Task: estimate the rev-vdW-DF2 result for the reaction SiH3CH3* → CH3* + SiH3* on the Ru/Si termination of CsCl-type RuSi(110) precovered by Si at 14.4 per nm² (in-plane cell area 0.97 nm²).
Answer: breaking C-Si bond distance at the TS 2.25 Å, magnitude of the imaginary vibrational wavenumber at the saddle point, slab kept rigid 297 cm⁻¹, net Bader charge of the adsorbate at the transition state -0.24 e and change in forward activation energy on including zero-point energy -0.05 eV

Q: What does rev-vdW-DF2 give for the reaction Si(CH3)(N(C(CH3)(NCH(CH3)2))(CH(CH3)2))* → SiN(C(CH3)(NCH(CH3)2))(CH(CH3)2)* + CH3* on Co(0001)?
A: The breaking C-Si bond distance at the TS is 2.59 Å, the magnitude of the imaginary vibrational wavenumber at the saddle point, slab kept rigid is 180 cm⁻¹, the net Bader charge of the adsorbate at the transition state is 0.03 e and the change in forward activation energy on including zero-point energy is -0.09 eV.